Crystal & Symmetry & System & Method & Remark & Result \\
\hline
K interstitial in a-Y2O3 & - & EF = E_CBM − Eg/2 & DFT-r2SCAN & not checked against measurements; a learned potential made the glass & lowest-energy charge state 1 e \\
isolated slab with 4 metal-atom layers built from bulk ferroelectric Pca21 ZrO2 in the (101) orientation & - & polar along c, 1×2 lateral cell, O²⁻ excess on the positive face and equal deficit on the negative face, each 1 per 74 Å² & r²SCAN+rVV10 & not checked against measurements; it may have no barrier to the lower form; only metastable; the k-mesh can miss a band edge & IE (positive polar face) 6.14 eV; ionisation potential at the negatively polarised face 6.18 eV; EA (positive polar face) 2.70 eV; EA of the negatively polarized surface 2.74 eV; theoretical bandgap energy (counting any surface states) 3.44 eV \\
amorphous Ga-Zn-O with Ga:Zn = 5:1 & - & O atom (bonded to 3 Ga; 2.90 Å from the defect) at interstitial H (charge +1; as a hydroxyl; nearest metals Ga at 2.5 Å, Zn at 2.6 Å, Ga at 2.8 Å, Ga at 3.4 Å and Zn at 3.5 Å) & LAK on r²SCAN geometries & such values missed their lab check; a learned potential made the glass; includes a lasting rearrangement of the glass & NQCC C_Q for ¹⁷O 6.05 MHz \\
a-Si3N4 with 4.3 NH2/nm² and 4.3 NH/nm² & - & reaction N-H* + MoO2Cl2 → N-MoO2Cl* + HCl at a full inhibitor layer of acetylacetone (enol) (bound by Hacac + NH2* → C5H7O2* + NH3; 3.4 per nm²), less one molecule per cell,, 1.16 nm² surface unit cell, gas-phase pressure of 10 Pa & transition-state theory on r²SCAN+rVV10 & not checked against measurements; its edge-sharing tetrahedra may be unusually reactive; one patch of a glass that a learned potential made; the slab has a lower form; with estimated vibrations & log10(r_net / s⁻¹) per site at 250 °C, competing reactions neglected -2.4; log10(r_net / s⁻¹) per site at 400 °C, competing reactions neglected -2.2; log10(r_net / s⁻¹) per site at 550 °C, competing reactions neglected -2.0 \\
gaseous Rh(N2)⁻ & - & singlet, anion of: (dinitrogen)rhodium & ωB97X-D3(BJ) & - & Hirshfeld charge on Rh -0.65 e; Hirshfeld charge on the dinitrogen ligand -0.35 e \\
non-crystalline TiO2 with 4.1 surface OH groups per square nanometer & - & reaction O-H* + Hf(NMe2)4 → O-Hf(NMe2)3* + HNMe2 (Hf(NMe2)4 = tetrakis(dimethylamido)hafnium) at a full inhibitor layer of aniline (bound by aniline + OH* → C6H6N* + H2O; 2.7 per nm²), 1.46 nm² supercell & HSE06-D3(BJ)//r²SCAN+rVV10 & not checked against measurements; a surface atom is drawn up, over an unknown barrier; one patch of a glass that a learned potential made & energy of the adsorbed products relative to the separated reactants -2.20 eV; reaction energy from the separated reactants to the separated products -0.66 eV \\
fluorinated (010)-oriented beta-phase Ga2O3, fluorine areal density 11.6×10¹⁴ cm⁻² & - & reaction Ga* + 3 F* + NH3(g) → Ga vacancy + GaF3(NH3)(g) at a top Ga atom (originally bonded to 3 F and 2 O), 1.37 nm² surface cell & HSE06-D3(BJ)//r²SCAN+rVV10 & not checked against measurements; the surface is metastable, as it has a lower form & energy of the overall reaction per atom removed 2.70 eV \\
clean W(110) & - & reaction HfCpCl3 → Hf(C5H5)Cl2* + Cl* (HfCpCl3 = trichloro(cyclopentadienyl)hafnium) at a full inhibitor layer of acetylacetone (enol) (bound by Hacac → C5H7O2* + ½ H2; 2.7 per nm²), less one molecule per cell,, 1.48 nm² surface unit cell, gas-phase pressure of 10 Pa & transition-state theory on r²SCAN+rVV10 & not checked against measurements; with estimated vibrations & Arrhenius activation energy of the surface reaction starting from the adsorbed state at 250 °C 0.39 eV; log10 of the attempt frequency for reaction from the adsorbed state in s⁻¹ at 250 °C 13.1; log10[k(250 °C)/s⁻¹] for the adsorbed precursor state reacting 9.4; log10(k_rev/s⁻¹) at 250 °C 11.1; log10 of the forward turnover frequency in s⁻¹ at 250 °C, neglecting the reverse reaction 4.1 \\
amorphous In-Ga-Zn oxide (In:Ga:Zn = 1:3:2) & - & O atom (bonded to 3 In and 1 Ga; 3.89 Å from the defect) at an O vacancy holding one H (charge +1; as H on metal; the missing O was bonded to 1 In and 3 Ga; nearest metals Ga at 1.6 Å, Ga at 2.3 Å, In at 2.4 Å, Ga at 2.5 Å and Ga at 3.1 Å) & HSE06 on r²SCAN geometries & such values missed their lab check; a learned potential made the glass & NQCC C_Q for ¹⁷O -2.65 MHz \\
CH3C(O)2CHC(CH3)O* → acac* + O* on the Ni(111) surface & - & acac: acetylacetonate & harmonic transition-state theory on rev-vdW-DF2 & this method missed its lab check on barriers & log10 k_fwd (s⁻¹) at 200 °C 12.4; log10 k_fwd (s⁻¹) at 300 °C 12.5; log10 k_fwd (s⁻¹) at 400 °C 12.6; 300 °C reverse rate constant per site at unit coverages, log10(k/s⁻¹) 3.0 \\
Ni3Si & Pm-3m & F migration by the interstitial mechanism & r²SCAN + harmonic transition-state theory & not checked against measurements; most of the impurity would be trapped at vacancies, so a measured diffusivity would be lower & log10 of the diffusion coefficient in m²/s at 100 °C -20.0; log10 of the diffusion coefficient in m²/s at 400 °C -13.8; log10 of the diffusion coefficient in m²/s at 800 °C -10.9; Arrhenius activation energy Ea of diffusion at 400 °C 1.04 eV; log₁₀[D₀/(m² s⁻¹)] at 400 °C -6.0 \\
perovskite-phase BaTiO3 & - & (110) film at -2% biaxial strain, space group Amm2, pseudocubic axes a ≤ b, single domain at 0 K and fixed strain & DFT (LDA) & the same calculation in r2SCAN+rVV10 missed its lab check; the cell is polar, so this may be a frozen ferroelectric's response & minimum eigenvalue of the total (electronic + ionic) dielectric tensor 64.7; intermediate principal value of the static permittivity tensor 79.7; largest principal static dielectric constant 133 \\